clean m-HfO2(-111), recoil ejection of O from the surface, one trajectory with 13.7 eV imparted along the outward normal to O lying 1.94 Å below the uppermost atom and held to the surface by 4 O-Hf bonds, 1.31 nm² surface cell at 0 K by r2SCAN molecular dynamics → net upward shift of the oxygen atom 4.26 fs into the trajectory 0.54 angstrom, net upward shift of the oxygen atom 8.87 fs into the trajectory 1.07 angstrom, net upward shift of the oxygen atom 13.15 fs into the trajectory 1.52 angstrom, net upward shift of the oxygen atom 19.19 fs into the trajectory 2.05 angstrom, net upward shift of the oxygen atom 26.17 fs into the trajectory 2.58 angstrom, net upward shift of the oxygen atom 32.69 fs into the trajectory 3.01 angstrom
gaseous Fe(C2Me2)(CO)4, name: (2-butyne)tetracarbonyliron by G0W0@ωB97X-D3(BJ)//ωB97X-D3(BJ) (remark: not checked against measurements) → binding energy of occupied level 1 counted down from the HOMO, degenerate levels counted once 7.8 eV, binding energy of occupied level 2 counted down from the HOMO, degenerate levels counted once 8.0 eV, binding energy of occupied level 3 counted down from the HOMO, degenerate levels counted once 8.3 eV, binding energy of occupied level 4 counted down from the HOMO, degenerate levels counted once 9.0 eV, binding energy of occupied level 5 counted down from the HOMO, degenerate levels counted once 10.0 eV, binding energy of occupied level 6 counted down from the HOMO, degenerate levels counted once 10.4 eV
bare AlN(10-10), N atom (in H3N2; bonded to 2 H and N, and to Al of the surface; donating an H bond to N) of the adsorbed product of the step N2H4 → NHNH2* + H* (N2H4 dissociates at a bond to H), coverage 1.08 per nm² by r2SCAN+rVV10 (remark: the product may have lower forms) → shortest N–H bond length 1.02 angstrom, maximum N–H bond length 1.03 angstrom, N–N bond length 1.47 angstrom, N(adsorbate)-Al(surface) bond distance 2.02 angstrom, length of the hydrogen bond donated to nitrogen, measured between H and the acceptor 2.26 angstrom, perpendicular height above the outermost heavy atom of the adsorbate-free substrate 1.7 angstrom
sinoite (N2OSi2), Bi substitutional on Si (BiSi), charge 0, spin 1/2, about C1 symmetry, nucleus: Si with 1 O at 1.61 Å and 3 N at 1.68 to 1.75 Å, 4.83 Å from the atom with the most spin by DD-PBE0 on HSE06 geometries → Voronoi atomic spin population ρ 0.008 electrons
gaseous Fe(CO)4(OH2), name: aquatetracarbonyliron by binary-encounter-Bethe (BEB) theory on G0W0 levels//ωB97X-D3(BJ) (remark: not checked against measurements) → k_ion (Maxwellian electrons, k_BT = 2 eV) 6.6e-16 m³/s, k_ion (Maxwellian electrons, k_BT = 3 eV) 3.9e-15 m³/s, k_ion (Maxwellian electrons, k_BT = 5 eV) 2.2e-14 m³/s, k_ion (Maxwellian electrons, k_BT = 10 eV) 1.1e-13 m³/s
the aqueous oxidation of the Si-As bond of SiH2(OH)-AsH2 (a cluster model of arsenic-doped silicon) by H2O2 with HF, 3 further explicit waters, etchant at 1 mol/L, its parts already together, multistep oxidation by LC-ωPBE-D3(BJ)/SMD//B3LYP-D4 (remark: this method missed its lab check) → reactant-complex free energy at 25 °C, referenced to the free reactants 16.3 kJ mol⁻¹, free energy of the adduct intermediate relative to the isolated reactants at 25 °C 87.9 kJ mol⁻¹, Gibbs energy of the second transition state relative to the separated reactants, As-O forms, Si-As breaks, O-O breaks and 2 H transfers, 25 °C 94.0 kJ mol⁻¹, relative Gibbs energy of the post-reaction complex (25 °C, separated reactants as zero) -375.8 kJ mol⁻¹
the reaction ZrCp2Cl2* → ZrCpCl2* + (Cp)* on Si-terminated ZrSi2(021) (axes c < a < b) by rev-vdW-DF2 (remark: the barrier may be far too high, as the path may not begin at the reactant's lowest pose; the saddle is mainly another motion than the bond's breaking) → zirconium-carbon distance in the activated complex (bond being broken) 2.50 angstrom, TS imaginary mode frequency with a frozen slab (absolute value) 39 cm⁻¹, net Bader charge of the adsorbate at the transition state -0.30 e, ZPVE correction to the forward barrier height -0.05 eV
In2O3 in the amorphous phase, In atom (bonded to 6 O; 3.02 Å from the defect) at interstitial H (charge -1; as a hydroxyl; nearest metals In at 2.5 Å, In at 2.6 Å, In at 2.8 Å, In at 2.8 Å and In at 3.0 Å) by HSE06 on r2SCAN geometries (remark: such values missed their lab check, which had only other elements; a learned potential made the glass; it may ionize in a larger cell; metals trap two of the electrons, and in HSE06 such forms are almost never as stable as charge +1; includes a lasting rearrangement of the glass) → ¹¹⁵In C_Q -250 MHz
reaction Hf(N(CH3)2)3(Cp)* + H* → Hf(N(CH3)2)3* + CpH* on Hf/N-terminated HfN(100) by r2SCAN+rVV10//rev-vdW-DF2 (remark: this method puts whole depositions too far uphill) → energy of reaction with all species adsorbed separately -0.41 eV
balanced reaction W(C6H6)2(g) + 18 CH3CH2OH(g) ⟶ W(s) + 12 CH4(g) + 18 CH3CHO(g) by rev-vdW-DF2 (remark: this method missed its lab check, putting depositions too far uphill) → electronic energy of reaction 0.65 eV, reaction Gibbs energy at 200 °C with all gaseous species at partial pressures of 1 bar -9.75 eV, reaction Gibbs energy at 300 °C with all gaseous species at partial pressures of 1 bar -11.49 eV, reaction Gibbs energy at 400 °C with all gaseous species at partial pressures of 1 bar -13.23 eV
interstitial H in amorphous In-Sn-Zn-O with an In:Sn:Zn atomic ratio of 1:1:1, simulation cell of 150 atoms, sample ID 3, Fermi level at the conduction band bottom, energies vs. ½H2 by r2SCAN (remark: a learned potential made the glass; the activation energy is too high, to judge by measurements on In-Ga-Zn oxides) → formation plus migration energy for long-range diffusion, from the lowest-energy site, charge state +1 -0.30 eV
a-In–Ga–Zn–O with cation ratio In:Ga:Zn = 1:4:1, O atom (bonded to 3 Ga and 1 Zn; 3.03 Å from the defect) at interstitial H (charge -1; as H on metal; nearest metals In at 1.8 Å, In at 3.0 Å, Ga at 3.1 Å, Ga at 3.2 Å and Ga at 3.2 Å) by r2SCAN (remark: such values missed their lab check; a learned potential made the glass; usually not the lowest form at this charge; includes a lasting rearrangement of the glass) → C_Q(¹⁷O) -1.95 MHz, asymmetry parameter η of the electric field gradient tensor 0.80